Calculated properties

chalcopyrite CdGeAs2 in I-42d, neutral Ge-on-As antisite defect, pure-element reservoirs, 32-atom supercell by PBE+D3(BJ) (remark: doubtful: it includes the strain energy of another functional's geometry) => defect formation enthalpy ΔHf 0.90 eV
In3P2As(11-20) surface in P3m1, 6.3 Å slab by HSE06@PBE => VBM depth below vacuum 5.48 eV
scandium gallium indium nitride ScGaInN3 in Pm by GGA-PBEsol => density 6.668 g/cc, mean distance to the closest neighbouring atom 2.110 Å, unit cell dimension a 5.513 Å, b lattice parameter 3.166 Å, c lattice constant 7.747 Å, angle β between the conventional lattice vectors a and c 90.16 °
Cs2InAlCl6 in Fm-3m by GGA-PBEsol => calculated band gap 2.58 eV